r2SCAN+rVV10 with HSE06 band edges run on LaMg3 (111) (Fm-3m) contact on BN (0001) (P6_3/mmc) (remark: this method failed a lab check: a barrier's change between two metals on one substrate) finished: n-type Schottky barrier height = 0.813 eV, p-type Schottky barrier height = 4.70 eV